Computed values

1. rearranged form of bare monoclinic HfO2(001), recoil ejection of O from the surface, outermost surface O, 2-fold coordinated to Hf, kicked straight out along the normal, lateral cell area 1.06 nm², 0 K: r2SCAN meta-GGA mean length of its O-Hf bonds to the surface (before the kick) 1.94 Å, Bader charge on the kicked O atom before the kick -1.20 e, mean Bader charge on the bonded Hf neighbors before the kick 2.55 e